First-principles data

r2SCAN predicts that ZnPtTaO6 in P42nm has a Pt magnetic moment of 0.28 μ_B.